DFT-LDA predicts that the (0001) facet of trigonal tellurium (P3_121) (9.9 Å slab) has an E_surf of 0.57 J m⁻².